Relaxed structures from a DFT study of interstitial H near the interface of Al2O3 on Si(001)

They can include metastable forms and reference structures, such as a clean host or a free molecule. Learned potentials proposed many of the starting structures, and made any amorphous part.

A periodic cell (Al54H5O93Si104, net moment 1 μB), relaxed in r2SCAN:
256
Lattice="10.8885 0 0 0 10.8885 0 0.0498 0.3116 31.9149" pbc="T T T"
O 1.455 4.243 0.033
O 4.039 7.092 0.104
Si 8.372 2.579 0.547
Si 0.241 5.294 0.523
Si 5.11 5.92 0.53
Si 6.008 10.429 0.49
Si 7.739 8.761 0.633
Si 10.699 0.438 0.677
Si 2.567 3.187 0.689
Si 3.046 8.254 0.71
Si 6.87 1.335 1.839
Si 1.387 6.96 1.802
Si 6.81 6.972 1.835
Si 9.57 4.164 1.871
Si 9.497 9.694 1.877
Si 1.436 1.548 1.952
Si 4.109 4.339 1.978
Si 4.316 9.678 1.996
Si 5.52 2.838 3.147
Si 2.847 0.155 3.229
Si 8.21 5.59 3.158
Si 0.04 8.312 3.167
Si 8.212 0.134 3.344
Si 0.013 2.854 3.318
Si 2.712 5.658 3.306
Si 5.548 8.268 3.368
Si 6.863 4.215 4.539
Si 1.424 9.671 4.545
Si 4.162 1.537 4.595
Si 1.389 4.246 4.639
Si 9.565 6.956 4.557
Si 9.572 1.498 4.678
Si 4.112 6.957 4.668
Si 6.887 9.64 4.703
Si 5.498 5.558 5.944
Si 0.079 0.122 5.958
Si 5.497 0.158 5.985
Si 2.778 2.874 5.963
Si 8.2 2.888 5.975
Si 0.027 5.612 5.968
Si 2.755 8.335 5.976
Si 8.254 8.282 6.009
Si 1.422 1.494 7.325
Si 4.141 4.224 7.322
Si 9.567 4.242 7.336
Si 6.857 6.917 7.329
Si 1.407 6.963 7.336
Si 4.121 9.681 7.339
Si 9.616 9.667 7.338
Si 6.858 1.518 7.351
Si 2.765 0.138 8.706
Si 8.246 0.147 8.688
Si 0.043 2.856 8.678
Si 5.487 2.881 8.697
Si 2.786 5.589 8.677
Si 8.214 5.582 8.711
Si 0.064 8.321 8.707
Si 5.497 8.303 8.676
Si 4.131 1.506 10.036
Si 1.414 4.219 10.023
Si 9.575 6.975 10.044
Si 6.879 9.663 10.031
Si 9.582 1.508 10.087
Si 6.858 4.221 10.072
Si 4.152 6.936 10.057
Si 1.403 9.672 10.088
Si 5.537 0.172 11.361
Si 2.755 2.842 11.387
Si 0.048 5.596 11.356
Si 5.544 5.606 11.442
Si 2.779 8.29 11.405
Si 8.222 8.315 11.431
Si 0.04 0.138 11.47
Si 8.189 2.856 11.453
Si 4.173 4.168 12.697
Si 9.546 4.303 12.728
Si 1.401 6.911 12.743
Si 4.189 9.687 12.666
Si 1.411 1.514 12.813
Si 6.846 1.466 12.846
Si 9.533 9.674 12.843
Si 6.916 6.963 12.852
Si 2.816 5.503 14.003
Si 10.839 2.93 14.063
Si 0.036 8.268 14.111
Si 5.526 8.41 14.088
Si 2.87 10.989 14.066
Si 5.468 2.856 14.169
Si 8.284 5.605 14.253
Si 8.164 11.009 14.293
Si 4.148 6.963 15.241
Si 1.434 4.181 15.368
Si 1.453 9.656 15.358
Si 9.504 1.643 15.537
Si 6.846 4.195 15.539
Si 4.108 1.476 15.564
Si 6.736 9.664 15.717
Si 9.699 7.113 15.829
Si 0.472 0.584 16.412
Si 2.161 2.277 16.575
Si 5.62 5.839 16.643
Si 2.697 8.127 16.621
H 10.2 8.35 16.674
Si 0.55 5.804 16.778
Si 5.586 0.427 17.106
Si 7.954 2.721 17.054
Si 7.825 8.063 17.102
O 1.666 6.958 17.191
O 6.738 6.845 17.374
O 6.959 1.377 17.518
H 4.775 5.255 17.705
H 0.164 0.29 17.841
O 3.611 8.735 17.795
O 2.197 2.351 18.238
O 0.43 5.029 18.216
O 8.273 3.348 18.485
O 8.358 8.729 18.464
O 5.198 0.36 18.748
Al 1.612 0.851 19.29
Al 1.071 3.624 19.255
O 1.514 10.025 19.289
Al 7.01 0.889 19.427
Al 3.724 8.29 19.462
O 8.768 0.601 19.608
O 2.513 4.671 19.587
O 5.424 7.644 19.613
O 0.335 2.05 19.674
O 5.437 4.715 19.812
Al 1.171 6.048 19.753
O 7.929 5.629 19.864
Al 6.267 6.184 20.012
O 2.25 7.479 20.009
Al 8.616 9.635 19.976
O 10.692 7.207 20.089
Al 7.614 3.79 20.152
O 6.566 2.301 20.325
Al 4.434 0.21 20.438
Al 0.858 8.781 20.359
O 6.889 10.194 20.401
O 2.893 1.06 20.512
Al 9.824 1.605 20.625
Al 3.921 4.438 20.567
O 0.298 4.677 20.588
Al 9.125 6.642 20.713
O 4.267 9.406 20.73
O 10.169 9.627 20.803
Al 6.006 8.708 21.01
O 8.082 8.116 21.114
O 9.064 3.137 21.159
O 4.141 3.05 21.628
O 6.106 6.634 21.778
O 5.201 0.745 21.954
O 10.616 0.934 22.037
O 3.413 5.504 21.995
Al 2.831 1.909 22.068
Al 5.848 2.508 22.078
O 6.929 4.065 22.056
O 1.379 9.214 22.114
Al 10.442 4.443 22.15
O 9.09 5.696 22.238
O 1.536 3.112 22.383
Al 10.645 10.039 22.518
Al 4.655 6.472 22.75
O 6.213 9.136 22.77
O 7.367 1.672 22.905
Al 8.214 8.448 22.912
Al 6.668 10.932 22.907
Al 8.33 3.12 22.97
Al 2.183 4.647 22.97
O 0.728 5.607 23.061
Al 7.227 5.58 23.102
O 10.003 8.306 23.186
O 2.184 0.889 23.335
O 3.984 7.965 23.271
O 8.357 10.223 23.255
O 10.075 3.171 23.442
Al 2.433 8.776 23.412
Al 0.436 1.811 23.505
O 5.299 2.739 23.973
O 5.493 5.575 23.983
Al 10.912 6.994 23.953
O 7.661 7.147 23.97
O 10.755 10.826 24.243
O 7.956 4.349 24.31
Al 4.987 9.182 24.29
O 3.001 4.136 24.425
O 5.746 10.833 24.514
O 1.471 7.846 24.578
Al 4.76 4.214 24.712
O 3.21 9.761 24.732
Al 9.14 10.495 24.841
Al 2.155 0.451 25.092
Al 5.085 1.429 25.095
O 1.048 2.064 25.293
O 10.254 6.162 25.361
Al 8.874 5.064 25.595
O 3.455 1.583 25.704
Al 7.404 7.681 25.658
O 5.715 8.289 25.657
O 8.555 9.055 25.701
Al 2.32 3.17 25.851
O 8.57 0.62 26.191
Al 2.009 8.447 26.198
O 1.44 10.229 26.436
O 4.498 4.352 26.489
O 1.852 4.92 26.544
O 7.723 6.096 26.451
O 5.885 2.028 26.567
O 9.876 4.226 26.814
O 3.475 7.442 26.764
Al 0.286 5.75 26.915
Al 3.391 5.708 27.064
Al 7.363 1.378 27.18
O 0.807 7.526 27.183
Al 5.188 8.113 27.424
Al 8.234 9.758 27.367
O 2.736 2.9 27.736
Al 4.731 2.87 27.679
O 7.261 8.291 27.684
Al 0.413 10.866 27.742
Al 9.679 2.982 27.997
O 9.943 9.726 27.963
O 7.969 2.654 28.183
Al 7.621 6.591 28.177
O 7.056 10.892 28.215
O 10.622 1.523 28.337
O 5.662 6.548 28.271
O 4.685 9.43 28.384
O 9.445 6.887 28.53
Al 10.65 8.134 28.485
O 0.523 5.229 28.682
O 4.435 1.358 28.773
O 3.321 5.284 28.847
Al 2.706 1.544 28.946
Al 1.912 4.196 28.879
O 1.804 10.941 28.93
O 5.606 3.78 28.957
Al 5.458 10.759 29.119
O 7.966 5.228 29.301
Al 5.006 5.403 29.418
Al 7.287 3.641 29.534
Al 9.82 5.411 29.619
O 9.913 3.518 29.686
O 1.651 2.693 29.897
O 0.573 8.579 29.89
Al 10.856 2.075 30.181
Al 1.411 9.942 30.373
O 5.711 10.923 30.837
O 0.4 0.428 31.029
O 5.532 5.552 31.035
O 7.538 3.16 31.155
O 10.298 6.018 31.168
H 8.208 8.696 31.162
H 3.435 2.876 31.526
O 2.633 9.62 31.498
O 9.79 1.985 31.882

A periodic cell (Al54H5O93Si104, charge -1), relaxed in r2SCAN:
256
Lattice="10.8885 0 0 0 10.8885 0 0.0498 0.3116 31.9149" pbc="T T T"
O 1.443 4.238 0.065
O 4.032 7.096 0.117
Si 8.368 2.582 0.549
Si 0.233 5.293 0.542
Si 5.104 5.922 0.537
Si 6.008 10.425 0.504
Si 7.739 8.757 0.646
Si 10.697 0.446 0.678
Si 2.56 3.182 0.702
Si 3.04 8.259 0.72
Si 6.869 1.336 1.845
Si 1.383 6.961 1.813
Si 6.804 6.97 1.847
Si 9.561 4.161 1.886
Si 9.498 9.695 1.881
Si 1.431 1.544 1.965
Si 4.106 4.336 1.984
Si 4.314 9.675 2.009
Si 2.842 0.15 3.24
Si 5.515 2.835 3.156
Si 8.202 5.585 3.171
Si 0.034 8.312 3.177
Si 8.21 0.131 3.349
Si 0.006 2.849 3.328
Si 2.709 5.654 3.314
Si 5.543 8.263 3.38
Si 4.157 1.532 4.603
Si 1.385 4.24 4.646
Si 6.856 4.209 4.551
Si 9.559 6.952 4.567
Si 1.419 9.666 4.557
Si 9.569 1.491 4.689
Si 4.109 6.949 4.678
Si 6.885 9.636 4.71
Si 0.074 0.116 5.972
Si 5.492 0.15 5.992
Si 2.771 2.867 5.971
Si 8.195 2.88 5.984
Si 0.023 5.604 5.976
Si 5.492 5.551 5.956
Si 2.751 8.326 5.984
Si 8.246 8.276 6.019
Si 1.417 1.488 7.338
Si 4.135 4.215 7.331
Si 9.563 4.234 7.344
Si 6.849 6.91 7.342
Si 1.404 6.952 7.343
Si 4.116 9.672 7.346
Si 9.611 9.655 7.348
Si 6.854 1.508 7.357
Si 2.759 0.126 8.714
Si 8.239 0.133 8.695
Si 0.037 2.849 8.692
Si 5.482 2.869 8.701
Si 2.781 5.577 8.688
Si 8.212 5.575 8.719
Si 0.061 8.305 8.712
Si 5.485 8.292 8.691
Si 4.129 1.492 10.04
Si 1.407 4.215 10.038
Si 6.872 9.649 10.042
Si 9.576 1.491 10.094
Si 6.853 4.21 10.072
Si 4.139 6.924 10.075
Si 9.578 6.96 10.056
Si 1.398 9.654 10.093
Si 5.529 0.158 11.371
Si 2.749 2.825 11.387
Si 8.181 2.841 11.449
Si 0.046 5.589 11.385
Si 5.544 5.593 11.447
Si 2.757 8.272 11.427
Si 8.225 8.302 11.435
Si 0.03 0.112 11.475
Si 4.165 4.155 12.692
Si 9.541 4.267 12.732
Si 4.181 9.666 12.67
Si 1.41 1.483 12.804
Si 6.841 1.46 12.847
Si 1.375 6.917 12.798
Si 6.931 6.941 12.851
Si 9.523 9.659 12.863
Si 2.82 5.492 14.004
Si 10.84 2.883 14.057
Si 5.55 8.401 14.072
Si 2.849 10.956 14.069
Si 5.455 2.839 14.166
Si 10.866 8.256 14.194
Si 8.295 5.567 14.262
Si 8.156 11.011 14.298
Si 4.195 6.935 15.214
Si 1.43 4.146 15.337
Si 1.443 9.63 15.391
Si 6.833 4.169 15.535
Si 4.102 1.45 15.552
Si 9.519 1.615 15.565
Si 6.744 9.656 15.711
Si 9.601 6.949 15.754
Si 0.498 0.565 16.455
Si 2.17 2.273 16.565
Si 2.732 8.078 16.572
Si 0.538 5.756 16.744
Si 5.666 5.854 16.652
O 1.716 6.859 17.023
Si 5.582 0.411 17.097
Si 7.947 2.709 17.054
Si 7.905 8.086 17.06
O 6.825 6.854 17.279
O 6.963 1.357 17.497
H 4.844 5.301 17.744
O 3.616 8.708 17.748
H 0.235 0.298 17.9
H 0.052 8.741 18.023
O 2.233 2.378 18.225
O 0.446 4.991 18.186
O 8.307 8.813 18.425
O 8.232 3.325 18.493
O 5.175 0.398 18.728
Al 1.694 0.896 19.293
Al 1.079 3.615 19.258
O 1.845 10.046 19.301
Al 7.021 0.917 19.412
Al 3.205 8.772 19.442
O 8.768 0.614 19.6
O 0.355 2.024 19.648
O 2.482 4.685 19.641
O 5.496 7.697 19.646
Al 0.505 8.699 19.584
O 5.409 4.721 19.841
Al 1.079 6.019 19.762
O 2.01 7.541 19.813
O 7.86 5.595 19.871
O 10.52 7.074 19.977
Al 8.591 9.638 19.963
Al 6.216 6.216 20.06
Al 7.559 3.788 20.17
O 6.511 2.291 20.333
O 6.875 10.255 20.409
Al 4.463 0.332 20.452
O 2.924 1.189 20.527
Al 9.835 1.601 20.611
Al 3.901 4.48 20.608
O 0.251 4.622 20.573
O 10.25 9.629 20.632
Al 9.034 6.596 20.718
O 4.214 9.526 20.677
Al 5.895 8.813 20.924
O 8.123 8.143 21.105
O 9.035 3.103 21.157
O 4.142 3.116 21.711
O 6.152 6.538 21.846
O 5.174 0.783 22.008
O 10.649 0.896 21.993
O 3.398 5.558 22.03
Al 2.83 1.966 22.115
Al 5.839 2.52 22.127
O 6.927 4.032 22.087
Al 10.448 4.416 22.16
O 9.071 5.658 22.247
O 1.522 9.319 22.215
O 1.52 3.152 22.393
Al 10.812 9.979 22.382
O 6.146 9.147 22.715
Al 4.688 6.472 22.784
O 7.358 1.658 22.933
Al 8.231 8.448 22.879
Al 6.646 10.923 22.915
Al 8.327 3.101 22.973
Al 2.181 4.673 22.995
O 0.71 5.612 23.056
Al 7.229 5.569 23.109
O 10.036 8.335 23.136
O 4.008 7.946 23.336
O 8.29 10.193 23.295
O 2.203 0.955 23.385
O 10.07 3.128 23.441
Al 0.411 1.751 23.525
Al 2.461 8.753 23.473
Al 0.037 7.019 23.937
O 5.303 2.739 24.019
O 5.499 5.577 24.044
O 7.69 7.16 23.965
O 10.758 10.863 24.217
O 7.973 4.343 24.326
Al 5.002 9.172 24.299
O 2.99 4.146 24.46
O 5.737 10.823 24.532
O 1.491 7.805 24.621
Al 4.756 4.214 24.739
O 3.216 9.737 24.816
Al 9.164 10.469 24.812
Al 2.153 0.445 25.111
Al 5.081 1.416 25.116
O 1.031 2.054 25.348
O 10.274 6.181 25.36
Al 8.893 5.082 25.591
Al 7.443 7.692 25.647
O 3.455 1.576 25.735
O 5.755 8.3 25.669
O 8.629 9.03 25.726
Al 2.318 3.15 25.866
O 8.573 0.579 26.201
Al 2.042 8.462 26.209
O 4.515 4.352 26.517
O 7.751 6.116 26.461
O 1.426 10.232 26.451
O 5.887 2.008 26.591
O 1.865 4.91 26.611
O 9.895 4.254 26.821
O 3.505 7.446 26.784
Al 0.299 5.778 26.922
Al 3.42 5.716 27.076
Al 7.379 1.373 27.181
O 0.833 7.542 27.212
Al 5.223 8.125 27.43
Al 8.264 9.771 27.365
O 2.76 2.894 27.747
Al 4.743 2.868 27.694
O 7.277 8.315 27.706
Al 0.413 10.888 27.742
Al 9.693 3.005 27.994
O 9.959 9.745 28.006
O 7.984 2.666 28.166
Al 7.639 6.613 28.183
O 7.08 10.905 28.242
O 10.628 1.544 28.344
O 5.687 6.557 28.286
O 4.704 9.435 28.396
Al 10.67 8.151 28.507
O 9.455 6.913 28.557
O 0.522 5.249 28.702
O 4.445 1.362 28.805
Al 1.92 4.215 28.83
O 3.341 5.29 28.861
O 1.805 10.955 28.942
Al 2.715 1.555 28.962
O 5.625 3.78 28.971
Al 5.478 10.765 29.127
O 7.977 5.24 29.306
Al 5.027 5.405 29.422
Al 7.312 3.646 29.527
Al 9.826 5.428 29.628
O 9.906 3.529 29.694
O 1.654 2.719 29.892
O 0.584 8.576 29.927
Al 10.865 2.095 30.175
Al 1.414 9.953 30.38
O 5.715 10.916 30.854
O 0.404 0.445 31.034
O 5.536 5.559 31.047
O 7.539 3.163 31.157
O 10.287 6.018 31.192
H 8.202 8.69 31.176
H 3.422 2.864 31.539
O 2.629 9.637 31.52
O 9.788 1.992 31.893

A periodic cell (Al54H5O93Si104, charge +1), relaxed in r2SCAN:
256
Lattice="10.8885 0 0 0 10.8885 0 0.0498 0.3116 31.9149" pbc="T T T"
O 1.475 4.251 0.017
O 4.05 7.089 0.103
Si 8.38 2.576 0.549
Si 0.256 5.295 0.519
Si 5.122 5.918 0.531
Si 6.019 10.429 0.487
Si 7.75 8.76 0.625
Si 10.706 0.432 0.681
Si 2.581 3.19 0.68
Si 3.059 8.252 0.705
Si 6.879 1.332 1.839
Si 1.4 6.959 1.798
Si 6.823 6.971 1.829
Si 1.448 1.548 1.943
Si 9.585 4.16 1.865
Si 9.505 9.688 1.876
Si 4.119 4.337 1.976
Si 4.328 9.675 1.991
Si 5.529 2.834 3.142
Si 8.223 5.585 3.148
Si 2.857 0.153 3.219
Si 0.05 8.308 3.16
Si 8.22 0.129 3.34
Si 0.025 2.85 3.311
Si 2.722 5.656 3.301
Si 5.559 8.264 3.362
Si 6.874 4.211 4.528
Si 9.577 6.95 4.547
Si 1.434 9.668 4.534
Si 4.172 1.532 4.586
Si 1.4 4.241 4.631
Si 9.584 1.493 4.669
Si 4.124 6.953 4.661
Si 6.897 9.635 4.697
Si 0.09 0.117 5.948
Si 5.51 5.552 5.933
Si 5.505 0.152 5.975
Si 2.787 2.868 5.951
Si 8.21 2.883 5.963
Si 0.038 5.606 5.958
Si 2.765 8.332 5.964
Si 8.266 8.274 5.996
Si 1.433 1.489 7.314
Si 6.867 1.512 7.338
Si 4.152 4.217 7.308
Si 9.578 4.235 7.322
Si 6.87 6.91 7.314
Si 1.417 6.958 7.322
Si 4.13 9.676 7.327
Si 9.626 9.658 7.323
Si 2.775 0.132 8.693
Si 8.254 0.134 8.669
Si 0.052 2.849 8.663
Si 5.494 2.872 8.683
Si 2.796 5.581 8.659
Si 8.226 5.575 8.695
Si 0.074 8.315 8.693
Si 5.51 8.296 8.657
Si 4.139 1.498 10.025
Si 1.425 4.212 10.006
Si 4.167 6.927 10.031
Si 9.586 6.968 10.029
Si 6.884 9.657 10.016
Si 9.592 1.492 10.063
Si 6.869 4.213 10.051
Si 1.414 9.665 10.073
Si 0.062 5.593 11.339
Si 5.541 0.161 11.35
Si 2.76 2.834 11.373
Si 8.191 2.828 11.419
Si 5.551 5.595 11.417
Si 2.802 8.284 11.377
Si 8.23 8.309 11.411
Si 0.05 0.133 11.455
Si 4.189 4.154 12.676
Si 9.565 4.257 12.678
Si 1.443 6.898 12.716
Si 4.192 9.68 12.659
Si 1.418 1.508 12.803
Si 6.848 1.458 12.83
Si 6.91 6.965 12.823
Si 9.536 9.671 12.823
Si 2.847 5.491 13.988
Si 10.848 2.921 14.059
Si 0.085 8.282 14.063
Si 5.518 8.394 14.084
Si 2.869 10.981 14.06
Si 5.461 2.834 14.159
Si 8.236 5.51 14.169
Si 8.183 11.025 14.278
Si 1.486 4.145 15.348
Si 4.148 6.95 15.255
Si 9.8 6.759 15.434
Si 1.458 9.66 15.371
Si 9.508 1.648 15.543
Si 6.835 4.156 15.542
Si 4.095 1.473 15.57
Si 6.677 9.748 15.682
H 9.047 7.808 16.345
Si 0.458 0.575 16.431
Si 2.157 2.255 16.597
Si 5.674 5.858 16.624
Si 2.691 8.127 16.622
Si 0.606 5.748 16.757
Si 5.562 0.472 17.138
Si 7.963 2.716 17.076
O 6.879 6.866 17.233
O 1.596 6.999 17.17
Si 7.674 8.27 17.175
O 6.956 1.385 17.545
H 4.915 5.334 17.774
O 3.616 8.714 17.794
H 0.13 0.27 17.851
O 0.414 5.022 18.197
O 2.193 2.352 18.253
O 8.295 3.363 18.492
O 8.392 8.812 18.472
O 5.181 0.37 18.771
Al 1.613 0.859 19.317
Al 1.036 3.634 19.274
O 1.515 10.034 19.28
Al 7 0.896 19.469
Al 3.756 8.267 19.459
O 8.761 0.621 19.649
O 2.474 4.679 19.61
O 5.49 7.66 19.551
O 0.327 2.052 19.684
O 5.377 4.744 19.826
Al 1.158 6.063 19.775
O 7.914 5.637 19.879
O 2.26 7.481 19.998
Al 8.625 9.667 20.035
Al 6.248 6.175 20.051
O 10.691 7.231 20.092
Al 7.649 3.794 20.177
O 6.567 2.333 20.328
Al 0.873 8.798 20.373
O 6.888 10.187 20.402
O 2.881 1.052 20.546
Al 4.417 11.079 20.474
Al 3.882 4.449 20.595
O 0.235 4.705 20.57
Al 9.83 1.609 20.66
Al 9.134 6.636 20.737
O 4.284 9.375 20.736
O 10.188 9.65 20.82
Al 6.028 8.685 21.031
O 8.1 8.126 21.127
O 9.074 3.141 21.184
O 4.125 3.056 21.643
O 6.073 6.697 21.775
O 5.22 0.747 21.952
O 3.4 5.526 22.013
O 10.631 0.944 22.06
Al 2.792 1.945 22.08
Al 5.842 2.523 22.089
O 6.929 4.09 22.06
O 1.393 9.229 22.126
Al 10.462 4.435 22.174
O 9.09 5.691 22.257
O 1.506 3.167 22.357
Al 10.653 10.048 22.542
Al 4.645 6.488 22.773
O 6.228 9.151 22.785
O 7.37 1.688 22.903
Al 8.219 8.462 22.936
Al 6.676 10.946 22.923
Al 8.33 3.134 22.994
Al 2.179 4.671 22.998
O 0.726 5.631 23.066
Al 7.235 5.584 23.134
O 10.01 8.318 23.2
O 3.986 7.98 23.296
O 8.372 10.242 23.252
O 2.167 0.94 23.361
Al 2.44 8.796 23.435
O 10.073 3.173 23.473
Al 0.415 1.8 23.56
O 5.305 2.748 23.976
O 5.497 5.575 23.98
Al 10.916 7.009 23.978
O 7.659 7.155 23.982
O 7.954 4.353 24.33
Al 4.994 9.203 24.306
O 10.751 10.846 24.262
O 3.003 4.127 24.428
O 5.764 10.851 24.528
O 1.475 7.869 24.598
Al 4.76 4.218 24.724
O 3.229 9.809 24.713
Al 9.134 10.513 24.854
Al 2.177 0.469 25.116
Al 5.095 1.444 25.109
O 1.048 2.07 25.332
O 10.253 6.167 25.374
Al 8.875 5.068 25.616
O 3.467 1.605 25.727
Al 7.4 7.689 25.679
O 5.71 8.297 25.667
O 8.544 9.071 25.7
Al 2.318 3.189 25.878
O 8.574 0.642 26.197
Al 1.997 8.442 26.234
O 1.452 10.229 26.442
O 4.489 4.36 26.497
O 1.851 4.94 26.528
O 7.718 6.098 26.46
O 5.894 2.048 26.575
O 9.879 4.23 26.829
O 3.47 7.449 26.779
Al 0.286 5.747 26.932
Al 3.381 5.714 27.082
Al 7.367 1.389 27.191
O 0.799 7.525 27.202
Al 5.182 8.116 27.434
Al 8.233 9.763 27.376
Al 4.728 2.876 27.687
O 7.267 8.291 27.684
Al 0.416 10.867 27.749
O 2.728 2.918 27.76
Al 9.684 2.983 28.012
O 9.944 9.727 27.963
O 7.973 2.658 28.199
Al 7.62 6.59 28.189
O 7.055 10.896 28.214
O 10.624 1.522 28.349
O 5.662 6.555 28.28
O 4.685 9.435 28.391
O 9.446 6.882 28.537
Al 10.642 8.136 28.502
O 0.531 5.225 28.694
O 4.434 1.362 28.772
Al 1.916 4.198 28.938
O 3.318 5.292 28.866
O 1.807 10.94 28.934
Al 2.705 1.545 28.956
O 5.603 3.785 28.963
Al 5.458 10.765 29.122
O 7.967 5.227 29.311
Al 5.008 5.407 29.427
Al 7.283 3.643 29.545
Al 9.821 5.408 29.629
O 9.922 3.517 29.7
O 1.655 2.681 29.925
O 0.57 8.58 29.902
Al 10.854 2.067 30.192
Al 1.417 9.939 30.378
O 5.718 10.931 30.838
O 0.403 0.419 31.034
O 5.546 5.546 31.041
O 7.541 3.157 31.163
O 10.305 6.023 31.173
H 8.222 8.696 31.156
H 3.46 2.884 31.523
O 2.647 9.618 31.494
O 9.794 1.976 31.886
